First-principles data

According to DFT (r2SCAN), a Pb2AlZr5(101) slab (space group I4/mcm) (7.4 Å thick layer) has a specific surface energy of 1.60 J m-2.
According to N12, a RuSc6Ge2(10-10) slab (space group P-62m) (6.2 Å thick layer) (remark: doubtful: it includes the strain energy of another functional's geometry) has a specific surface energy of 1.40 J m-2.